First-principles data

Compound & System & Theory & Remark & E(+2/0) − EV, with EV of Al₀.₂₅Ga₀.₇₅N [eV] \\
\hline
oxygen vacancy near the Al₂O₃/Al₀.₂₅Ga₀.₇₅N(0001) interface & 0.8 Å into the amorphous Al2O3 from interface 1, the Ga face, (0001), of Al0.25Ga0.75N against Al2O3 & HISS & one site in one model; a nearby site is lower; a lower state of another sort isn't counted; a lower structure may be missing; the same calculation in HSE06 missed its lab check & 2.88 \\